a-Te₇₁Sn₁₅Ge₁₄ | r2SCAN+rVV10 (remark: a learned potential made the glass) | density (d) 5.703 g/cc | E-modulus 21.2 GPa | average coordination number Z 2.75 | average nearest-neighbor bond length 2.835 Å | ΔE_f 0.000213 eV/atom
amorphous Ti59Al18Zr18Si5 oxide | r2SCAN (remark: a learned potential made the glass) | static relative permittivity 22.0